At the r²SCAN+rVV10 level, a bilayer of MoSSe (S-Mo-Se from the bottom) on MoSSe (Se-Mo-S from the bottom) with its upper layer shifted 5/12 of the cell's long diagonal from AbA AbA stacking (at -2% biaxial strain, sites lettered from the bottom, anions in capitals, AbA BcB is at 1/3) (remark: not checked against measurements) shows a total energy relative to the AbA BcB configuration of 8.40 meV per unit cell, a vertical distance between the nearest atomic planes of adjacent layers of 3.156 angstrom and a dipole potential step (upper vacuum relative to lower vacuum) of -38.9 mV. According to HSE06-D3(BJ) on r²SCAN+rVV10 geometries, a bilayer of WSSe (S-W-Se from the bottom) on WSSe (Se-W-S from the bottom) midway between AbA BcB and AbA CaC stacking (with +2% biaxial strain applied, stacking notation starts at the bottom, capitals mark anions) (remark: not checked against measurements; sensitive to the layer spacing, which this method didn't relax) has a total energy relative to the AbA BcB configuration of 29.01 meV per unit cell.